RPBE run on diffusion of the pair of substitutional Cu and a vacancy on Ru sites along the Σ7 (321)[-111] symmetric tilt grain boundary in CsCl-type RuAl (remark: not checked against measurements) finished: energy barrier to migration along [-111] = 2.60 eV, energy barrier to migration along [1-45] = 2.60 eV, migration barrier along the easiest direction, referenced to bulk = 0.49 eV, migration barrier in the easiest direction minus the bulk's, plus the segregation energy = -0.72 eV
r2SCAN meta-GGA run on cubic yttrium oxide (Ia-3), Sb_i migration, path: the lowest for long-range travel, charge -1 (remark: not checked against measurements) finished: activation energy for migration = 1.61 eV
RPBE on r2SCAN geometries run on VN (P-6m2), Nb migration by the interstitial mechanism (remark: not checked against measurements) finished: migration barrier within the (001) plane = 2.93 eV, upper bound on the barrier to 3D long-range migration, Em = 3.16 eV, formation energy of the highest transition state for Nb migration, referenced to bulk Nb = 12.18 eV, true interstitial energy above the ground-state configuration on a host lattice site = 2.14 eV, migration barrier for purely interstitial diffusion, without occupying a host lattice site = 2.47 eV
r2SCAN meta-GGA run on HfB2 (hafnium diboride) (P6/mmm), vacancy-assisted Fe migration, on Hf's site, paired with a vacancy of Hf (remark: not checked against measurements; an upper bound; activation energies built on it missed their lab check) finished: migration barrier within the (001) plane = 5.07 eV, maximum saddle-point energy of the dopant-moving jumps, with the lowest dopant–vacancy pair as zero = 2.09 eV
GGA-PBEsol run on diffusion of the pair of substitutional Mg and a vacancy on Si sites along the (011) twin boundary in C54 TiSi2, with a the shortest axis and c the longest (remark: not checked against measurements) finished: energy barrier to migration along [100] = 1.67 eV, energy barrier to migration along [01-1] = 1.66 eV, migration barrier along the easiest direction, referenced to bulk = 0.52 eV, migration barrier in the easiest direction minus the bulk's, plus the segregation energy = -0.34 eV
RPBE on r2SCAN geometries run on Ti2CN (I41/amd), vacancy-mediated Sc diffusion on the Ti sublattice, an ordered alloy (remark: not checked against measurements; activation energies built on it missed their lab check) finished: migration barrier in all three dimensions = 4.21 eV, maximum saddle-point energy of the dopant-moving jumps, with the lowest dopant–vacancy pair as zero = 4.07 eV
PBEsol on r2SCAN geometries run on TiTaN2 (I41/amd), vacancy-mediated Be diffusion on the N sublattice, an ordered alloy (remark: not checked against measurements; activation energies built on it missed their lab check) finished: activation energy for migration in the [010] direction = 2.62 eV, upper bound on the barrier to 3D long-range migration, Em = 3.04 eV, maximum saddle-point energy of the dopant-moving jumps, with the lowest dopant–vacancy pair as zero = 1.94 eV
optB86b-vdW on r2SCAN geometries run on TaC (Fm-3m), Fe migration by the interstitial mechanism (remark: not checked against measurements) finished: migration barrier in all three dimensions = 2.02 eV, formation energy of the highest transition state for Fe migration, referenced to bulk Fe = 7.14 eV
HSE06 hybrid DFT run on zinc-blende GaAs (F-43m), K migration by the interstitial mechanism, path: the lowest for long-range travel, charge +1 finished: activation energy for migration = 1.29 eV
r2SCAN meta-GGA run on IrO2 (iridium oxide) (P42/mnm), vacancy-assisted Pt migration, on Ir's site, paired with a vacancy of Ir (remark: not checked against measurements; a structure wasn't relaxed in its final electronic state; activation energies built on it missed their lab check) finished: migration barrier in all three dimensions = 4.88 eV, maximum saddle-point energy of the dopant-moving jumps, with the lowest dopant–vacancy pair as zero = 4.09 eV
r2SCAN meta-GGA run on TaB2 (tantalum diboride) (P6/mmm), vacancy-assisted Mo migration, on Ta's site, paired with a vacancy of Ta (remark: not checked against measurements; the ideal crystal is unstable in this method; activation energies built on it missed their lab check) finished: migration barrier within the (001) plane = 5.61 eV, upper bound on the barrier to 3D long-range migration, Em = 8.19 eV, maximum saddle-point energy of the dopant-moving jumps, with the lowest dopant–vacancy pair as zero = 4.79 eV
PBEsol on r2SCAN geometries run on V2N (divanadium nitride) (P-31m), vacancy-assisted Zn migration, on V's site, paired with a vacancy of V (remark: not checked against measurements; a structure wasn't relaxed in its final electronic state; activation energies built on it missed their lab check) finished: migration barrier within the (001) plane = 2.77 eV, upper bound on the barrier to 3D long-range migration, Em = 2.93 eV, maximum saddle-point energy of the dopant-moving jumps, with the lowest dopant–vacancy pair as zero = 0.59 eV